Task: estimate the HSE06 result for ZrSc<sub>4</sub>N<sub>5</sub> [I4/m] (under biaxial strain of +1% in the (100) plane).
Answer: computed energy band gap 0.00 eV

Task: estimate the SCAN0 result for ZrBi<sub>2</sub>Cu<sub>2</sub>O<sub>4</sub>Se<sub>2</sub> [I4/mmm].
Answer: computed energy band gap 2.08 eV

Task: estimate the PBEsol result for zirconium monosulfide [P4/nmm] (-2% [100] uniaxial strain).
Answer: computed energy band gap 0.00 eV
Experiment gives unstrained ZrS (NaCl type, Fm-3m) a band gap of 0 eV (a metal, no gap).

Q: What does HSE06+D3(BJ) give for ZrTeSe<sub>2</sub> [Pm] (at the lattice parameters of ZrTeS<sub>2</sub>)?
A: The computed energy band gap is 0.00 eV.

Q: What does r²SCAN+D3(BJ) give for C<sub>4</sub>H<sub>6</sub>N<sub>2</sub>Te<sub>3</sub> [P2<sub>1</sub>/c]?
A: The computed energy band gap is 1.54 eV.

Task: estimate the HSE06 result for GaHgSe<sub>2</sub> [I4/mcm].
Answer: computed energy band gap 0.00 eV

Q: What does BEEF-vdW give for Nb<sub>3</sub>B<sub>2</sub> [P4/mbm] (under biaxial strain of -1.2% in the (001) plane)?
A: The computed energy band gap is 0.00 eV.
As measured, unstrained Nb3B2 (P4/mbm) has a band gap of 0 eV (metallic, no gap).

Task: estimate the r²SCAN+SOC result for CdSnPbSe<sub>3</sub> [I4mm].
Answer: computed energy band gap 0.00 eV